Calculated properties

Task: estimate the DFT (LDA) result for the (10-10) face of GaAl5N6 (space group P31m) (9.4 Å film).
Answer: ionization energy 6.1 eV

Task: estimate the DFT-PBE result for Sr3NaSbO6 (space group R-3c).
Answer: mass density 5.068 g cm⁻³, avg. NN distance r_NN 2.204 angstrom, cell length a 9.876 angstrom, c 11.72 angstrom and mean separation ⟨d⟩ between antimony and its 6 closest neighbors 2.030 angstrom

Q: What does HSE06@PBE give for the (100) surface of Ga2AlAsSb2 (space group Imm2) (8.6 Å film)?
A: The ionization energy is 5.0 eV.

Task: estimate the revPBE result for the (100) face of HfO2 (space group P42/nmc) (8.9 Å film) (remark: doubtful: it includes the strain energy of another functional's geometry).
Answer: surface energy per unit area 1.3 J m⁻²

Q: What does SCAN give for the (100) face of AlIn2Cu3O6 (space group C2/m) (14.1 Å film) (remark: doubtful: it includes the strain energy of another functional's geometry)?
A: The surface energy per unit area is 2.0 J m⁻².

Q: What does optB88-vdW give for the (110) face of ordered W0.5Mo0.5Si2 (space group P4/mmm) (9.0 Å film)?
A: The vacuum work function is 4.5 eV.

Q: What does DFT-PBEsol give for NiRuGeSi (space group Pmn21)?
A: The enthalpy of formation is -0.5 eV atom⁻¹.

Task: estimate the DFT-PBEsol result for the (10-10) surface of SnGe (space group P63/mmc) (13.3 Å film).
Answer: avg. NN distance r_NN 2.801 angstrom, height difference between the highest and lowest nuclei in the film 10.81 angstrom and separation of the closest pair of atoms 2.667 angstrom

Task: estimate the DFT-r2SCAN result for Cd3SSe2 (space group P-3m1) (remark: doubtful: the average over energy may be far from the value at the Fermi level itself, and can even change the other way).
Answer: DOS near E_F (about ±0.4 eV) 0.175 states/eV per atom

Task: estimate the r2SCAN+D4 result for the (100) face of AgKTe (space group P4/nmm) (9.4 Å film).
Answer: ionization energy 3.6 eV

Q: What does DFT-PBE give for bismuth incorporated on the silicon sublattice (Bi_Si) in orthorhombic ZnSiN2 (1 in 8)?
A: The cell length a is 5.409 angstrom, the unit-cell parameter b is 6.378 angstrom, the c is 5.159 angstrom, the average of the 4 shortest interatomic distances from the doping site is 2.187 angstrom and the ΔV_atom/V_atom is 5.438 %.

Task: estimate the DFT-PBEsol result for the (110) face of rock-salt YN (5.1 Å film).
Answer: surface energy per unit area 2.7 J m⁻²